Simulation summary

r²SCAN on HSE06 geometries gives the Ga-Zn pair (Ga_Al–Zn_Al) in wurtzite AlN (spin-1/2 center with charge 0, near-Cs symmetry) a net spin on all the Al atoms of 0.00 electrons, a net spin on all the Ga atoms of 0.00 electrons, a net spin on all the N atoms of 0.94 electrons and a net spin on all the Zn atoms of 0.06 electrons.